MgZnO2 (Pmc21), neutral Mg vacancy, 32-atom cell; r²SCAN; total magnetic moment per cell: 2 μ_B; largest atomic spin magnetic moment: 0.344 μ_B
Bi2MgO6 (P4_2/mnm), Bi-site Re (Re_Bi), 1 in 8; M06-SX (remark: doubtful); total magnetic moment per cell: 0.250 μ_B; largest atomic spin magnetic moment: 0.096 μ_B
Al4Ga3InP8 (R3m), Al-site Pb (Pb_Al) (site 2 of 4), 1 in 12; r²SCAN (remark: doubtful); total magnetic moment per cell: 0.125 μ_B; largest atomic spin magnetic moment: 0.017 μ_B
ScSbNi2O6 (R3), Ni-site Zn (Zn_Ni) (site 2 of 2), 1 in 8; OFR2; total magnetic moment per cell: 2 μ_B; largest atomic spin magnetic moment: 1.533 μ_B
HgCd5S2Te4 (P3m1), Te-site Bi (Bi_Te) (site 4 of 4), 1 in 12; PBEsol (remark: doubtful: the moment doesn't fit the electron count, so bands are partly filled on this k-mesh); total magnetic moment per cell: 0.557 μ_B; largest atomic spin magnetic moment: 0.102 μ_B
TaOCl2Br (C2/m), Cl-site Se (Se_Cl) (2-fold site), 1 in 12; optPBE-vdW; total magnetic moment per cell: 1.002 μ_B; largest atomic spin magnetic moment: 0.525 μ_B
AlGa5N5As (P3m1), neutral missing As atom (v_As), 48-atom cell; LDA (remark: doubtful); total magnetic moment per cell: 0.104 μ_B; largest atomic spin magnetic moment: 0.006 μ_B
Ga2AgLiSe4 (I-4), neutral Se antisite on the Ag site (Se_Ag), 32-atom cell; r2SCAN+D3(BJ); total magnetic moment per cell: 1 μ_B; largest atomic spin magnetic moment: 0.415 μ_B
NiRb2F5 (P4/mmm), Rb-site Cs (Cs_Rb), 1 in 8; r2SCAN+rVV10; total magnetic moment per cell: 4 μ_B; largest atomic spin magnetic moment: 0.911 μ_B
ScZn2SbO6 (R3), neutral Sb vacancy, 40-atom cell; SOGGA; total magnetic moment per cell: 4.999 μ_B; largest atomic spin magnetic moment: 0.413 μ_B
6H-SiC, Si-site Cr (Cr_Si) (site 3 of 3), 1 in 24; optB88-vdW; total magnetic moment per cell: 2.003 μ_B; largest atomic spin magnetic moment: 1.909 μ_B
Pb4SSe3 (P4/mmm), neutral Se-on-Pb antisite (next to 4 S and 2 Se), 32-atom cell; PBEsol (remark: doubtful); total magnetic moment per cell: 0.117 μ_B; largest atomic spin magnetic moment: 0.045 μ_B
SiO2 (P2_1/c), Si-site Ga (Ga_Si) (site 3 of 4), 1 in 16; r²SCAN; total magnetic moment per cell: 1 μ_B; largest atomic spin magnetic moment: 0.360 μ_B
MoBa3O6 (C2/m), O-site P (P_O) (4-fold site), 1 in 18; r2SCAN+D3(BJ)-ATM; total magnetic moment per cell: 1 μ_B; largest atomic spin magnetic moment: 0.512 μ_B
CuSiF6 (P-1), neutral F interstitial (F_i), 32-atom cell; PBEsol; total magnetic moment per cell: 5 μ_B; largest atomic spin magnetic moment: 0.893 μ_B
RhBO3 (R-3c), Pt substituting for Rh, 1 in 8; AM05; total magnetic moment per cell: 0.925 μ_B; largest atomic spin magnetic moment: 0.359 μ_B
BGO (Bi4Ge3O12), Ge-site Ag (Ag_Ge), 1 in 6; r²SCAN; total magnetic moment per cell: 1 μ_B; largest atomic spin magnetic moment: 0.086 μ_B
Fe2CrMgB4 (Pmmm); r²SCAN; total magnetic moment per cell: 11.48 μ_B; largest atomic spin magnetic moment: 1.631 μ_B
triclinic CaGe2O5, Ge-site Mn (Mn_Ge) (site 3 of 3), 1 in 8; LDA; total magnetic moment per cell: 3 μ_B; largest atomic spin magnetic moment: 2.694 μ_B
Sn2V2S5Se3 (Pm), Sn-site Ga (Ga_Sn) (next to 3 S and 3 Se), 1 in 4; HSE06+D3(BJ) (remark: doubtful: the cells may differ in a second way, such as a distortion that only some of them made, so their differences needn't come from the stated change); total magnetic moment per cell: 3.685 μ_B; largest atomic spin magnetic moment: 1.450 μ_B
monoclinic NbFeO4 (P2/c), neutral Nb interstitial (Nb_i), 24-atom cell; r²SCAN (remark: doubtful: a label or description may not fit the structure that was computed); total magnetic moment per cell: 15 μ_B
AlInAsSb (Pmn2_1), neutral missing In atom (v_In), 32-atom cell; PBEsol (remark: doubtful); total magnetic moment per cell: 0.179 μ_B; largest atomic spin magnetic moment: 0.047 μ_B
CsSbF4 (C2), F-site O (O_F) (1-fold site), 1 in 16; WC; total magnetic moment per cell: 1 μ_B; largest atomic spin magnetic moment: 0.371 μ_B
CdMgI4 (R-3m), Cd-site Al (Al_Cd), 1 in 4; PBEsol+SOC (remark: doubtful: the moment doesn't fit the electron count, so bands are partly filled on this k-mesh); total magnetic moment per cell: 0.777 μ_B; largest atomic spin magnetic moment: 0.171 μ_B; maximum absolute local orbital moment: 0.004 μ_B